When the (10-12) surface of trigonal BaSb<sub>2</sub>O<sub>6</sub> (barium metaantimonate) [P-31m, #162] is calculated with r²SCAN+rVV10, the E<sub>surf</sub> is 1.01 J/m².
When orthorhombic In<sub>2</sub>Ho [Cmmm, #65] is calculated with DFT-r2SCAN (remark: 4f levels left out), the calculated band-gap energy is 0.00 eV.
We ran DFT-HSE06 on orthorhombic ordered Zr<sub>0.75</sub>Ti<sub>0.25</sub>O<sub>2</sub> [Fmm2, #42] (no spin) and found that its E<sub>form</sub> is -3.47 eV/atom.
We ran r²SCAN+rVV10 on orthorhombic PtCaP [Pmc2<sub>1</sub>, #26] and found that its net spin moment is 0.00 Bohr magnetons per atom.
We ran DFT-r2SCAN on the (311) surface of cubic Pd<sub>20</sub>Mn<sub>3</sub>P<sub>6</sub> [Fm-3m, #225] and found that its vacuum work function is 4.62 eV.
When triclinic Ca<sub>2</sub>Nb<sub>2</sub>O<sub>7</sub> (calcium pyroniobate) [P-1, #2] is calculated with DFT-r2SCAN, the lattice thermal conductivity κ<sub>a</sub> at 300 K from r2SCAN BTE calculations is 2.57 W/(m·K), the b-axis κ<sub>l</sub> at T = 300 K obtained by solving the BTE with the r²SCAN functional is 2.55 W/(m·K), the c-axis phonon thermal conductivity κ<sub>ph</sub> at T = 300 K (Boltzmann transport equation, r²SCAN meta-GGA) is 2.36 W/(m·K), the phonon mean free path at which the normalized cumulative κ<sub>L</sub> reaches 0.5 (BTE with r2SCAN, T = 300 K) is 14.7 nm, the κ<sub>L</sub> (avg., isotopically pure, 300 K, r2SCAN-BTE) is 2.56 W/(m·K) and the four-phonon scattering rate of heat-carrying phonons normalized to their total rate at 300 K (Boltzmann equation, r2SCAN functional) is 9.5 %.
When the (110) surface of tetragonal Ba<sub>10</sub>Sb<sub>4</sub>O<sub>3</sub> [I4/mmm, #139] is calculated with DFT-r2SCAN, the E<sub>surf</sub> is 0.41 J/m².
We ran r²SCAN+rVV10 on monoclinic SnS<sub>2</sub>O<sub>6</sub>F<sub>2</sub> [P2<sub>1</sub>/c, #14] and found that its E<sub>form</sub> is -1.61 eV/atom.